DFT results

| compound | space group | functional | heat of formation [eV atom⁻¹] | experimental value |
|---|---|---|---|---|
| rhombohedral Bi2Te3 | R-3m | optB88-vdW | -0.2 | formation enthalpy = -78.24 kJ/mol (298 K) |